With r2SCAN meta-GGA, we obtain for Li<sub>5</sub>GaS<sub>4</sub>(100) [P-42m] an ionization energy of 4.81 eV.
With r2SCAN meta-GGA, we obtain for Y<sub>2</sub>CoVN<sub>4</sub> [P-1] a largest atomic moment of 1.94 μB, a magnetisation of 0.00 T and a lead of parallel spins over the best other order of -10 meV per magnetic atom.
With r2SCAN+U, we obtain for AlMo(BO<sub>3</sub>)<sub>2</sub> [R-3] a volume of 9.0 Å³/atom.
Calculations on CuMoN2 [P63/mmc] (double counting: fixed, bands: r2scan, kelvin: 600) with r2SCAN+DMFT at 600 K with a fixed double counting, paramagnetic yield a paramagnet's gap by DMFT of 0.0 eV, a mass enhancement by DMFT of 1.09, an electronic heat capacity coefficient γ by DMFT, per formula unit of 8.2 mJ/(mol K²), a paramagnet's largest lasting local moment along one axis by DMFT of 0.07 μB and a largest instantaneous local moment along one axis by DMFT of 1.67 μB.
Calculations on Be<sub>4</sub>P<sub>2</sub>S [I-4m2] with diffusion Monte Carlo on cohesion (with LDA's fixed nodes) yield a cohesive energy by diffusion Monte Carlo of 3.86 eV per atom.
With r2SCAN meta-GGA, we obtain for GeRu<sub>2</sub>O<sub>6</sub> [P-42<sub>1</sub>m] a density of 6.76 g/cm³, an energy above competing phases of 5 meV/atom, a cohesive energy of 5.12 eV/atom and a states at Fermi level of 0.24 per eV per atom.
Calculations on Ca4MgAgSi2 [I4/mcm] with r2SCAN meta-GGA yield a bulk modulus of 47 GPa.
With r2SCAN meta-GGA, we obtain for Pt<sub>2</sub>FeAl [I4/mmm] a largest atomic moment of 3.18 μB, a magnetisation of 0.71 T, a size of the spin polarisation at Fermi level of 37 % and a lead of parallel spins over the best other order of 43 meV per magnetic atom.
Calculations on BiMg<sub>3</sub>O<sub>5</sub> [P1] with r2SCAN+rVV10 yield a calculated band gap of 1.74 eV.
Calculations on TiRu<sub>2</sub>P<sub>3</sub> [Pnma] with r2SCAN+rVV10 yield a density of 6.67 g/cm³, an energy above competing phases of 110 meV/atom, a cohesive energy of 5.63 eV/atom and a states at Fermi level of 0.41 per eV per atom.
With r2SCAN meta-GGA, we obtain for Ba<sub>4</sub>Mn<sub>6</sub>BiSbAs<sub>6</sub> [Immm] a shear modulus of 29 GPa and a Young's modulus of 72 GPa.
With r2SCAN meta-GGA, we obtain for Mo<sub>4</sub>B [P4/mmm] a density of 9.22 g/cm³, an energy above competing phases of 300 meV/atom, a cohesive energy of 5.65 eV/atom and a states at Fermi level of 0.87 per eV per atom.
With r2SCAN+rVV10, we obtain for AgGa2As [P1] a net moment of 0.00 μB/atom.
With r2SCAN+U, we obtain for the (0001) surface of LiFe3Pt2O9 [P63/mcm] an ionization energy of 6.33 eV.
Calculations on K8SrCaW4ReO20(AsO4) [P1] with r2SCAN meta-GGA yield a volume of 18.9 Å³/atom.
Calculations on LiGaSiSe<sub>4</sub>(100) [I222] with r2SCAN meta-GGA yield an ionization energy of 6.25 eV.
With r2SCAN meta-GGA, we obtain for MnCo<sub>3</sub>Ga<sub>2</sub> [Cmmm] a shear modulus of 91 GPa and a Young's modulus of 231 GPa.
Calculations on the (10-12) surface of Zr3Os3BeSi2 [P-62m] with r2SCAN meta-GGA yield a work function of 3.76 eV.
With r2SCAN+U, we obtain for Ca<sub>3</sub>MoO<sub>5</sub> [Cmcm] a bulk modulus of 118 GPa.
Calculations on AgCu<sub>2</sub>AsO<sub>4</sub> [I4/mcm] with r2SCAN+rVV10 yield a calculated least direct gap of 0.93 eV.
With r2SCAN meta-GGA, we obtain for hexagonal Gd2O3 [P-3m1] a largest atomic moment of 6.84 μB, a magnetisation of 0.00 T and a lead of parallel spins over the best other order of -5 meV per magnetic atom.
With r2SCAN+U, we obtain for CuIn<sub>2</sub>O<sub>4</sub> [Imma] an energy of formation of -1.52 eV/atom.
Calculations on YScMnNiIr [P2/c] (no spin) with r2SCAN meta-GGA yield an energy of formation of -0.32 eV/atom.
With r2SCAN meta-GGA, we obtain for SrSc<sub>2</sub>O<sub>4</sub> [Cmcm] a density of 4.56 g/cm³, an energy above competing phases of 32 meV/atom and a cohesive energy of 6.65 eV/atom. Measurements on SrSc2O4 (Pnma) find a density of 4.59 g/cm³.